Computed values

Calculations on SrLaAgSe₃ (C2/m) (-1.5% biaxial strain in the (010) plane) with DFT-PBEsol yield a calculated band gap of 0.82 eV.

Calculations on C3Se2 (Cmce) with HSE06+D3(BJ) (remark: doubtful: it includes the strain energy of another functional's geometry) yield an energy of formation of 0.97 eV/atom.

With DFT (LDA), we obtain for C4H4S2 (P21) (remark: doubtful) a hole mass (harmonic mean over directions) of 3.563 m_e.

Calculations on BaTiSe₃ (P4mm) with SOGGA yield a bulk modulus of 60 GPa.

Calculations on Co₂Ni (P-3m1) with DFT-PBEsol yield a lowest optical phonon at the zone centre (negative if imaginary) of 128.8 cm⁻¹.

Calculations on TiSn₂NbSe₈ (P3m1) (-3% biaxial strain in the (0001) plane) with r2SCAN+D3(BJ) yield a density of states within about 0.4 eV of the Fermi level of 0.261 states/eV per atom, an energy relative to the unstrained cell of 21.04 meV/atom and a mean in-plane stress, positive in tension of -4.885 GPa.

With DFT-r2SCAN, we obtain for double perovskite MgLa₂GeO₆ (-1% biaxial strain in the (0001) plane) a calculated band gap of 4.88 eV.

With DFT-r2SCAN, we obtain for Zn₇Cu (Fmmm) a lattice constant a of 5.210 Å, a lattice constant b of 7.581 Å, a lattice constant c of 11.14 Å, a density of 7.869 g/cm³, a mean distance to the nearest neighbour of 2.607 Å and a shortest distance from Zn to its first shell of neighbours of 2.605 Å.